Simulation summary

* tetragonal ScVO4 (100) with a tetragonal ZnSnAs2 (101) overlayer: r2SCAN+rVV10 work of interfacial separation 0.44 J m-2, smallest cross-interface atomic separation 2.09 Å, dipole potential step across the interface 0.02 eV
* interface between Ca2N and CdTe (001): r2SCAN with HSE06 band edges (remark: this method failed its lab check) n-SBH -0.10 eV, p-SBH 1.34 eV
* Sb in place of Si at the interface of NiSi2(111) on Si(111), type B, 1.95×10¹⁴ per cm²: HSE06 hybrid DFT (remark: a nearly equal site gives another shift; a lone dopant may differ; an idealized interface; the same calculation in r2SCAN failed its lab check) n-type Schottky barrier height 0.51 eV, barrier height for hole injection from the contact 0.64 eV
* rutile IrO2 (101) with a TiO2 (101) [P42/mnm] overlayer: r2SCAN+rVV10 (remark: it rests on a soft mode; an idealized interface; this method failed its lab check) inverse interfacial capacitance density including ionic relaxation 0.8 m²/F, static EOT adder with relaxed ions 0.3 Å
* Sr0.5Pb0.5Hf0.25Ti0.75O3/LaScO3 heterojunction, coherently strained to (001)-oriented La0.5Y0.5Al0.25Sc0.75O3: a dielectric-dependent hybrid + SOC (remark: this method failed a lab check: barrier for electrons) conduction band lineup (second layer measured from the first layer) 2.694 eV
* α-W (100) with a hexagonal BeO (11-20) overlayer: r2SCAN+rVV10 (remark: this method missed its lab check) out-of-plane static permittivity of the film's bulk crystal 6.71, bulk electronic dielectric constant of the film material normal to the interface 2.95
* interface between NiGe and ZnS (110): r2SCAN with HSE06 band edges (remark: this method failed a lab check: a barrier's change between two contacts on one III–V crystal; this method failed a lab check: a barrier's change between two nitrides or other such compounds on Si or Ge) n-SBH 1.66 eV, p-SBH 1.70 eV
* bcc K (100)/orthorhombic Bi2TeO5 (100): r2SCAN+rVV10 with HSE06 band edges (remark: this method failed a lab check: a barrier's change between two metals on one substrate) n-SBH -0.21 eV, p-SBH 3.29 eV
* CsCl-type TmTl (100)/rock-salt MgO (100): r2SCAN+rVV10 with HSE06 band edges (remark: this method failed a lab check: a barrier's change between two metals on one substrate; 4f levels left out) n-SBH 1.46 eV, p-SBH 5.23 eV
* trigonal CaMg2N2 (10-11)/rhombohedral SrCN2 (11-20) interface: r2SCAN+rVV10 with HSE06 band edges valence band lineup (film measured from the substrate) 1.78 eV, conduction band lineup (film measured from the substrate) 0.68 eV
* amorphous Ti0.5Zr0.5O1.71N0.19 on 4H-SiC: dielectric-dependent PBE0 (remark: a learned potential made the glass) computed band gap of the dielectric 4.238 eV
* tetragonal MnIr (110)/InSe (0001) [P-6m2]: r2SCAN+rVV10 with HSE06 band edges (remark: this method failed a lab check: a barrier's change between two metals on one substrate) n-SBH 0.07 eV, p-SBH 1.03 eV
* trigonal Si3N4 (10-10) with a hexagonal YGa2 (10-11) overlayer: r2SCAN+rVV10 (remark: this method failed a lab check: work of separation) work of interfacial separation 2.19 J m-2
* K0.5Ag0.5TaO3/KNbO3 heterojunction, coherently strained to (001)-oriented SrTiO3: a dielectric-dependent hybrid + SOC (remark: this method failed a lab check: barrier for electrons) conduction band lineup (second layer measured from the first layer) -0.795 eV
* CuPd (110)/YAlO3 (100) stack: r2SCAN+rVV10 (remark: this method failed a lab check: a work of adhesion's change between two substrates) work of separation (WoS) 1.39 J m-2, Wad (capped at 2γ_metal) 1.39 J m-2, contact angle 107 °
* Ia-3 Gd2O3(110) on F-43m InAs(110): r2SCAN+rVV10 work of interfacial separation 0.65 J m-2, smallest cross-interface atomic separation 2.13 Å, dipole potential step across the interface -1.58 eV
* cubic YPt3 (110)/tetragonal InGaP2 (100) [zincblende (110)]: r2SCAN+rVV10 with HSE06 band edges (remark: this method failed a lab check: a barrier's change between two metals on one substrate) n-SBH 0.67 eV, p-SBH 1.11 eV
* TiSi2 (001) [Cmcm] with a hexagonal Nb2GaC (0001) overlayer: r2SCAN+rVV10 work of interfacial separation 4.42 J m-2, smallest cross-interface atomic separation 2.57 Å, contact potential difference 0.12 eV
* InAs/In0.25Al0.4375Ga0.3125As0.3125Sb0.6875 heterojunction, coherently strained to (001)-oriented InAs: HSE06 + SOC valence band lineup (first layer measured from the second layer) -0.300 eV, computed bandgap of the first layer 0.300 eV
* cubic GaP (111)B with a hexagonal WN (0001) overlayer: r2SCAN+rVV10 smallest cross-interface atomic separation 2.39 Å, dipole potential step across the interface 0.18 eV
* A15 Nb3Au (100)/cubic C (100): r2SCAN+rVV10 with HSE06 band edges (remark: this method failed a lab check: a barrier's change between two metals on one substrate) n-SBH 3.70 eV, p-SBH 1.61 eV
* P4/nmm LaSF(001) on Pnnm FeP2(101): r2SCAN+rVV10 work of interfacial separation 1.13 J m-2, smallest cross-interface atomic separation 2.38 Å, dipole potential step across the interface -0.32 eV
* rhombohedral Bi2Se3 (0001) with a CsCl-type TbZn (110) overlayer: r2SCAN+rVV10 (remark: this method failed a lab check: work of separation) work of interfacial separation 2.01 J m-2
* R-3m Bi2Se3(0001) on Cmc21 Si2N2O(110): r2SCAN+rVV10 work of interfacial separation 0.48 J m-2, smallest cross-interface atomic separation 2.48 Å, dipole potential step across the interface -1.17 eV
* film of a-LaO0.91N0.39 on 4H-SiC: r2SCAN with hybrid band edges (remark: a learned potential made the glass; this method failed a lab check: barrier for electrons) conduction-band offset ΔEc (insulator relative to the semiconductor) -0.425 eV
* monoclinic Lu2WO6 (100) with an orthorhombic MoO3 (100) overlayer: r2SCAN+rVV10 work of interfacial separation 0.62 J m-2, smallest cross-interface atomic separation 2.29 Å, dipole potential step across the interface 0.01 eV
* interface between AuIn2 and ZnO (0001): r2SCAN meta-GGA interfacial energy σ 1.29 J m-2
* PdSi on AlGaN2(10-10): r2SCAN meta-GGA interfacial energy σ 1.49 J m-2
* Rh (111)/CaMoO4 (001) stack: r2SCAN+rVV10 interface spacing 1.98 Å
* film of a-Mg0.5Sr0.5O0.61N0.26 on GaN: r2SCAN meta-GGA (remark: a learned potential made the glass) mass density of the insulator 3.697 g/cm^3
* amorphous Y0.9Ga0.1O1.5 on Si: r2SCAN with hybrid band edges (remark: a learned potential made the glass; this method failed its lab check) conduction-band offset ΔEc (insulator relative to the semiconductor) 1.651 eV, valence-band offset ΔEv (hole barrier) 2.909 eV
* crystalline NbRh/a-Al2O3, interfacial oxygen 2 nm⁻²: r2SCAN meta-GGA (remark: a learned potential made the glass) Φm,vac (separated metal slab) 4.770 eV, unrelaxed W_sep 2.986 J m-2